First-principles data

formula, symmetry, system, theory, remark, result
V3Ga2N, P4_132, -, r2SCAN-L, doubtful: it includes the strain energy of another functional's geometry, ΔHf -0.64 eV per atom
Mg6CrMnO8, P4/mmm, -, r2SCAN+rVV10, -, DOS near EF (about ±0.4 eV) 0.091 states/eV per atom; spin polarization near the Fermi level 20.12 %; maximum spin magnetic moment on a single atom 4.313 μ_B
Mg2Sn2GeO8, C2/m, "(1 0 0) face, 15.0 Å film", HISS, -, calculated energy band gap 5.29 eV
SrYZn2Ga2, P-3m1, -, MACE-MPA-0 (machine-learned potential), -, ΔHf -0.51 eV per atom
PbTe2, Pnnm, -, HISS+SOC, doubtful: the gap is so narrow that the bands may be crossed or inverted, "calculated direct gap Eg,dir 0.133 eV"
Nb5V, C2/m, -, DFT-PBEsol, -, DOS near EF (about ±0.2 eV) 1.573 states/eV per atom; Voigt–Reuss–Hill shear modulus 27.90 GPa; Young's modulus (Voigt–Reuss–Hill average) 79.62 GPa; Poisson's ratio (Voigt–Reuss–Hill average) 0.427; polycrystalline P-wave velocity 5.077 km/s; polycrystalline shear wave velocity 1.813 km/s
Mg2La2Sb2N, I4/mmm, -, DFT (r2SCAN), -, DOS near EF (about ±0.4 eV) 0.335 states/eV per atom
ZnGa8Al2, Cmmm, "Sn_Al, 1 in 6", DFT-PBEsol, doubtful: it relaxed to a cell whose proportions differ from the given one's by over 8%, substitution energy 0.21 eV
MnAu3Cu4, Pmma, -, DFT (r2SCAN), -, DOS near EF (about ±0.4 eV) 0.324 states/eV per atom; spin polarization near the Fermi level -13.12 %; maximum spin magnetic moment on a single atom 4.206 μ_B
NbV7W6, Pm, -, PET-MAD-S 1.6 (machine-learned potential), -, polycrystalline shear wave velocity 2.259 km/s; Debye characteristic temperature from elastic data 307.6 K
M'-type GdTaO4, -, "Re_Ta, 1 in 4", DFT-PBEsol, -, net spin magnetization integrated over the cell 30 μ_B; maximum spin magnetic moment on a single atom 6.889 μ_B
V2CS, R-3m, "I substituting for S, 1 in 7", DFT-PBEsol, -, DOS near EF (about ±0.4 eV) 0.698 states/eV per atom
LiO2, Pbca, "(001) surface, 7.4 Å film", SCAN, -, CBM depth below vacuum 4.68 eV
Zr5Sb4, P6_3/mcm, "Bi_Sb (8-fold site), 1 in 16", DFT (r2SCAN), -, DOS near EF (about ±0.4 eV) 0.569 states/eV per atom
hexagonal YSi2, -, "Cu_Si, 1 in 16", DFT (r2SCAN), -, DOS near EF (about ±0.4 eV) 0.447 states/eV per atom
CsSnBiI6, P-31c, -, DFT-PBEsol, -, effective mass of electrons 0.56 m_0
CoNi3Cu2, P3m1, "(11-20) face, 7.4 Å film", DFT-PBEsol, -, surface energy 2.49 J/m^2
Li3HTeO4, P21/m, "neutral Li-on-Te antisite, 36-atom cell, from the pure elements", DFT (LDA), doubtful: it includes the strain energy of another functional's geometry, defect formation enthalpy ΔHf 5.47 eV
In3Al2N4As, Cm, "B_Al (next to 1 N), 1 in 6", hybrid DFT (HSE06), -, DOS near EF (about ±0.4 eV) 0.038 states/eV per atom
Ti3Ru2, P4/mmm, "(101) surface, 11.9 Å film", rMS-RPBEl, -, WF 3.58 eV
Ni5GaAs, P4/mmm, -, HISS, -, DOS near EF (about ±0.4 eV) 0.128 states/eV per atom
WSiO4, I4_1md, -, hybrid DFT (HSE06), doubtful: it includes the strain energy of another functional's geometry, ΔHf -2.15 eV per atom
InGa5PAs5, P2, "Se_As (site 3 of 3), 1 in 10", BEEF-vdW, -, calculated maximum gap around the Fermi energy 0.282 eV; calculated energy gap between occupied and unoccupied states 0.000 eV
Nb3Se2, I4/mmm, "2D sheet, 1 layer", TM, -, DOS near EF (about ±0.2 eV) 0.378 states/eV per atom
FrRb4H5, Immm, -, PET-MAD-S 1.6 (machine-learned potential), -, volume per atom 28.8 Å^3/atom
CdHgS2, Pna2_1, "(1 0 0) face, 14.3 Å film", hybrid DFT (HSE06), -, ⟨dNN⟩ 2.499 Å; film thickness t from the outermost nuclear positions 12.45 Å; shortest interatomic distance 2.410 Å
V2Ti2O7, P-1, -, DFT-PBEsol, -, volume per atom 11.7 Å^3/atom
La2PdZn, P21/m, "(110) surface, 10.6 Å film", MS-PBEl, doubtful: it includes the strain energy of another functional's geometry, surface energy 0.99 J/m^2
Cu2Al3, P-3m1, "(11-20) face, 4.1 Å film", HISS, -, calculated energy band gap 0.00 eV
InGa3As3Sb, P3m1, "Si substituting for Ga (next to 1 As and 3 Sb), 1 in 12", DFT (r2SCAN), -, lattice parameter along the a axis 4.169 Å; length of lattice vector c 13.69 Å; average distance from the dopant site to its 4 nearest neighbors 2.546 Å; relative change in volume per atom 0.047 %
Cu3ZnAl2, Imma, "(0 0 1) face, 6.3 Å film", r2SCAN+rVV10, doubtful: it includes the strain energy of another functional's geometry, surface energy 1.37 J/m^2
BiSb5Te8, Immm, -, hybrid DFT (HSE06), -, calculated energy band gap 0.00 eV